First-principles data

r2SCAN predicts that a dangling bond on a Si atom bound to one O and two other Si atoms in the vicinity of the interface of HfO₂-capped nitrided SiO₂ on Si(001) (0.4 Å into the Si from interface 4, the lower (001) face of Si against SiO2, total charge 0, reaction: Si• + H2 → Si-H + H) (remark: one path at one site in one model; the released atom ends up bonded, not free; more than one step, with one saddle converged; the same calculation in HSE06 missed its lab check) has an activation energy of the forward reaction of 0.96 eV. r²SCAN+rVV10 gives a threefold-coordinated Si atom (O_3≡Si•) near the interface of SiO₂ on polar 4H-SiC faces (4.6 Å into the amorphous SiO2 from interface 1, the Si face, (0001), of 4H-SiC against SiO2, total charge 0, reaction: Si• + H2 → Si-H + H) (remark: one path at one site in one model; the same calculation in HSE06 missed its lab check) an activation energy of the forward reaction of 0.45 eV, an activation energy of the reverse reaction of 0.10 eV and an energy of the final state relative to the initial state of 0.35 eV. HISS predicts that vacant O site near the boundary between non-crystalline HfO₂ and non-crystalline Al₂O₃ (1.9 Å into the amorphous Al2O3 from interface 1, total charge +1, reaction: H in the O vacancy → the vacancy + H on a nearby anion) (remark: one path at one site in one model; not checked against measurements) has an activation energy of the forward reaction of 3.67 eV, an activation energy of the reverse reaction of 1.19 eV and an energy of the final state relative to the initial state of 2.48 eV. RPBE predicts that an O vacancy in the interfacial region between Al₂O₃ and the Ga-terminated GaAs(001) substrate (0.1 Å into the amorphous Al2O3 from interface 1, the upper cation-terminated (001) face of GaAs against Al2O3, total charge 0, reaction: the O vacancy + H2 → 2 H on its cations) (remark: one path at one site in one model; not checked against measurements) has an activation energy of the forward reaction of 0.43 eV, an activation energy of the reverse reaction of 1.23 eV and an energy of the final state relative to the initial state of -0.80 eV. r2SCAN predicts that an As dangling bond, one As, one Ga and one In backbond, near the Al₂O₃/In₀.₅Ga₀.₅As(001) interface with As-terminated In₀.₅Ga₀.₅As (1.4 Å into the In0.5Ga0.5As from interface 2, the lower As-terminated (001) face of In0.5Ga0.5As against Al2O3, total charge 0, reaction: among the atoms of As• + HCl, a step that breaks As-H and forms As-H) (remark: one path at one site in one model; a more direct path may be much lower; not checked against measurements) has an activation energy of the forward reaction of 1.49 eV and an activation energy of the reverse reaction of 1.61 eV. RPBE predicts that normal Ga-O bond near the interface of a-HfO₂ on a-InGaZnO₄ (1.4 Å into the amorphous InGaZnO4 from interface 2, total charge 0, reaction: among the atoms of Ga-O + H2, a step that breaks Ga-O and H-H and forms Ga-O, In-H, Zn-O and O-H) (remark: one path at one site in one model; a more direct path may be much lower; not checked against measurements) has an activation energy of the forward reaction of 0.79 eV and an activation energy of the reverse reaction of 0.91 eV. r2SCAN predicts that a single O vacancy in the near-interface region of an amorphous SiO₂/(2̄01)-oriented β-Ga₂O₃ structure (1.0 Å into the β-Ga2O3 from interface 1, total charge +1, reaction: H in the O vacancy → the vacancy + H on a nearby anion) (remark: one path at one site in one model; not checked against measurements) has an activation energy of the forward reaction of 1.97 eV, an activation energy of the reverse reaction of 0.37 eV and an energy of the final state relative to the initial state of 1.61 eV. r²SCAN+rVV10 gives a regular Hf-O bond near the interface of amorphous HfO2 on amorphous SiO2 (2.1 Å into the amorphous HfO2 from interface 1, total charge 0, reaction: among the atoms of Hf-O + NH3, a step that breaks Hf-O, Hf-O, Hf-O, Hf-O, Hf-O, Hf-O, Hf-O and N-H and forms Hf-O, Hf-N, Hf-O and O-H) (remark: one path at one site in one model; a more direct path may be much lower; an end point may not be fully relaxed; more than one step, with one saddle converged; not checked against measurements) an activation energy of the forward reaction of 2.58 eV and an activation energy of the reverse reaction of 0.06 eV. r²SCAN+rVV10 gives a Si dangling bond (backed by two Si and one O) near the interface of HfO2 on Si(001) (0.4 Å into the Si from interface 1, the upper (001) face of Si against HfO2, total charge 0, reaction: Si• + H2 → Si-H + H) (remark: one path at one site in one model; the released atom ends up bonded, not free; the same calculation in HSE06 missed its lab check) an activation energy of the forward reaction of 0.70 eV. r2SCAN predicts that vacant O site near the boundary between non-crystalline HfO₂ and non-crystalline In₃GaZn₂O₈ (6.3 Å into the amorphous In3GaZn2O8 from interface 2, total charge +1, reaction: H in the O vacancy → the vacancy + H on a nearby anion) (remark: one path at one site in one model; not checked against measurements) has an activation energy of the forward reaction of 1.31 eV. r2SCAN gives a single O vacancy in the near-interface region of an amorphous Al₂O₃/(2̄01)-oriented β-Ga₂O₃ structure (1.4 Å into the amorphous Al2O3 from interface 1, total charge +1, reaction: H in the O vacancy → the vacancy + H on a nearby anion) (remark: one path at one site in one model; not checked against measurements) an activation energy of the forward reaction of 2.90 eV. HSE06 gives a Si dangling bond (backed by one Ge, one O and one Si) near the interface of HfO2/SiO2 on Si0.75Ge0.25(001) strained to Si (0.6 Å into the Si0.75Ge0.25 from interface 1, the upper (001) face of Si0.75Ge0.25 against SiO2, total charge 0, reaction: Si-H → H in one of that atom's back bonds) (remark: one path at one site in one model; this method missed its lab check) an activation energy of the forward reaction of 2.21 eV, an activation energy of the reverse reaction of 0.04 eV and an energy of the final state relative to the initial state of 2.17 eV. HSE06 gives a Si dangling bond (backed by two Si and one Ge, a centre of the Pb family) near the interface of SiO₂ on Si₀.₇₅Ge₀.₂₅(001) pseudomorphic to Si (0.9 Å into the Si0.75Ge0.25 from interface 1, total charge -1, reaction: Si-H → H in one of that atom's back bonds) (remark: one path at one site in one model; a carrier stays in the bands, so the reacting atoms have another charge; this method missed its lab check) an activation energy of the forward reaction of 1.77 eV, an activation energy of the reverse reaction of 0.07 eV and an energy of the final state relative to the initial state of 1.71 eV. HSE06 predicts that an O vacancy near the interface of amorphous Al2O3 on amorphous InGaZnO4 (0.6 Å into the amorphous Al2O3 from interface 1, total charge +2, reaction: H in the O vacancy + H on a nearby anion → the vacancy + H2) (remark: one path at one site in one model; not checked against measurements) has an activation energy of the forward reaction of 1.43 eV, an activation energy of the reverse reaction of 0.66 eV and an energy of the final state relative to the initial state of 0.77 eV. LC-ωPBE gives a near-interface Ga dangling bond backed by three N, SiO₂ on the polar faces of GaN (0.7 Å into the GaN from interface 1, the Ga face, (0001), of GaN against SiO2, total charge 0, reaction: Ga• + H2 → Ga-H + H) (remark: one path at one site in one model; the released atom ends up bonded, not free; more than one step, with one saddle converged; the reactants have a lower arrangement; not checked against measurements) an activation energy of the forward reaction of 0.62 eV. HISS gives an N dangling bond (backed by three Ga) near the interface of SiO₂ on the polar faces of Al₀.₂₅Ga₀.₇₅N (1.0 Å into the Al0.25Ga0.75N from interface 2, the N face, (000-1), of Al0.25Ga0.75N against SiO2, total charge 0, reaction: N• + H2 → N-H + H) (remark: one path at one site in one model; not checked against measurements) an activation energy of the forward reaction of 0.54 eV, an activation energy of the reverse reaction of 1.12 eV and an energy of the final state relative to the initial state of -0.58 eV. HSE06 predicts that a regular O atom near the interface of amorphous Al2O3 on bixbyite In2O3(001) (1.2 Å into the amorphous Al2O3 from interface 1, total charge +1, reaction: O-H → H on another O, sought towards the channel's middle) (remark: one path at one site in one model; not checked against measurements) has an activation energy of the forward reaction of 1.20 eV. HSE06 gives a near-interface Ga dangling bond backed by three N, Si₃N₄ on the polar faces of GaN (0.6 Å into the GaN from interface 1, the Ga face, (0001), of GaN against Si3N4, total charge 0, reaction: Ga• + H2 → Ga-H + H) (remark: one path at one site in one model; the released atom ends up bonded, not free; not checked against measurements) an activation energy of the forward reaction of 0.65 eV, an activation energy of the reverse reaction of 1.40 eV and an energy of the final state relative to the initial state of -0.74 eV. r2SCAN gives a Ge dangling bond (backed by two Ge and one O) near the interface of Al2O3 on Ge(001) (0.3 Å into the Ge from interface 2, the lower (001) face of Ge against Al2O3, total charge +1, reaction: Ge-H → bare Ge + H in a nearby bond) (remark: one path at one site in one model; a route with other bond changes is lower; a carrier stays in the bands, so the reacting atoms have another charge; not checked against measurements) an activation energy of the forward reaction of 1.78 eV and an activation energy of the reverse reaction of 0.37 eV. LC-ωPBE predicts that an N dangling bond (backed by two Si) near the interface of Si₃N₄ on Si(001) (0.1 Å into the Si from interface 2, total charge 0, reaction: N• + H2 → N-H + H) (remark: one path at one site in one model; the released atom ends up bonded, not free; not checked against measurements) has an activation energy of the forward reaction of 0.22 eV. r2SCAN predicts that vacant O site near the boundary between non-crystalline Al₂O₃ and non-crystalline SiO₂ (5.2 Å into the amorphous Al2O3 from interface 1, total charge +1, reaction: H in the O vacancy → the vacancy + H on a nearby anion) (remark: one path at one site in one model; not checked against measurements) has an activation energy of the forward reaction of 3.24 eV. LC-ωPBE predicts that a Si dangling bond (backed by three O) near the interface of SiO2 on Si(001) (model 3) (3.6 Å into the amorphous SiO2 from interface 2, total charge 0, reaction: Si• + HCl → Si-Cl + H) (remark: one path at one site in one model; the released atom ends up bonded, not free; not checked against measurements) has an activation energy of the forward reaction of 0.41 eV. r2SCAN predicts that vacant O site near the boundary between non-crystalline Al₂O₃ and non-crystalline InGaZn₄O₇ (1.4 Å into the amorphous InGaZn4O7 from interface 2, total charge 0, reaction: the O vacancy + H2 → 2 H on its cations) (remark: one path at one site in one model; the reactants have a lower arrangement; not checked against measurements) has an activation energy of the forward reaction of 0.53 eV and an energy of the final state relative to the initial state of -0.69 eV. r²SCAN+rVV10 predicts that an O vacancy near the interface of amorphous Al2O3 on SnO(001) (1.1 Å into the amorphous Al2O3 from interface 1, total charge +1, reaction: H in the O vacancy → the vacancy + H on a nearby anion) (remark: one path at one site in one model; not checked against measurements) has an activation energy of the forward reaction of 2.13 eV, an activation energy of the reverse reaction of 1.46 eV and an energy of the final state relative to the initial state of 0.67 eV. r²SCAN+rVV10 predicts that near-interfacial V_O in model 2 of an amorphous SiO₂/InGaZnO₄ bilayer, both layers amorphous (1.8 Å into the amorphous SiO2 from interface 2, total charge 0, reaction: the O vacancy + H2 → 2 H on its cations) (remark: one path at one site in one model; not checked against measurements) has an activation energy of the forward reaction of 1.68 eV, an activation energy of the reverse reaction of 1.94 eV and an energy of the final state relative to the initial state of -0.26 eV. HISS predicts that vacant O site near the boundary between non-crystalline HfO₂ and non-crystalline InGaZn₄O₇ (1.0 Å into the amorphous HfO2 from interface 1, total charge +2, reaction: H in the O vacancy + H on a nearby anion → the vacancy + H2) (remark: one path at one site in one model; an end point may not be fully relaxed; not checked against measurements) has an activation energy of the forward reaction of 0.52 eV, an activation energy of the reverse reaction of 0.17 eV and an energy of the final state relative to the initial state of 0.34 eV. HISS predicts that an N dangling bond (backed by two Si) near the interface of Si₂N₂O on Si(001) (0.9 Å into the amorphous Si2N2O from interface 1, total charge -1, reaction: N-H + H in a bond of the channel → bare N + H2) (remark: one path at one site in one model; the bonds that change differ from those named; not checked against measurements) has an activation energy of the forward reaction of 1.72 eV, an activation energy of the reverse reaction of 0.92 eV and an energy of the final state relative to the initial state of 0.80 eV. HSE06 predicts that a V_O defect in the vicinity of the interface between a-Al₂O₃ and the (112̄0) surface of ZnO (5.3 Å into the amorphous Al2O3 from interface 1, total charge +1, reaction: H in the O vacancy → the vacancy + H on a nearby anion) (remark: one path at one site in one model; not checked against measurements) has an activation energy of the forward reaction of 2.98 eV. RPBE predicts that normal Ga-O bond near the interface of a-Al₂O₃ on a-In₃GaZn₂O₈ (0.4 Å into the amorphous Al2O3 from interface 1, total charge 0, reaction: Ga-O + H2O → Ga-OH + H-O) (remark: one path at one site in one model; may include a change elsewhere in the stack; not checked against measurements) has an activation energy of the forward reaction of 1.02 eV. HISS predicts that Si• with Ge, O and Si back bonds near the interface of HfO₂/SiO₂ on Si₀.₅Ge₀.₅(001) coherently strained to Si (0.4 Å into the Si0.5Ge0.5 from interface 4, the lower (001) face of Si0.5Ge0.5 against SiO2, total charge 0, reaction: Si• + H2 → Si-H + H) (remark: one path at one site in one model; the released atom ends up bonded, not free; the same calculation in HSE06 missed its lab check) has an activation energy of the forward reaction of 0.99 eV. r2SCAN predicts that an In DB (neighbors: 2 As, 1 O) near the HfO₂/InAs(001) interface (In-terminated InAs) (0.3 Å into the InAs from interface 1, the upper cation-terminated (001) face of InAs against HfO2, total charge 0, reaction: In-H → bare In + H in a nearby bond) (remark: one path at one site in one model; the bonds that change differ from those named; not checked against measurements) has an activation energy of the forward reaction of 1.38 eV, an activation energy of the reverse reaction of 0.27 eV and an energy of the final state relative to the initial state of 1.12 eV. r²SCAN+rVV10 predicts that a Si dangling bond (backed by two Si and one Ge, a centre of the Pb family) near the interface of SiO₂ on Si₀.₅Ge₀.₅(001) pseudomorphic to Si (0.9 Å into the Si0.5Ge0.5 from interface 1, total charge 0, reaction: Si• + H2 → Si-H + H) (remark: one path at one site in one model; the released atom ends up bonded, not free; the reactants have a lower arrangement; the same calculation in HSE06 missed its lab check) has an activation energy of the forward reaction of 1.07 eV.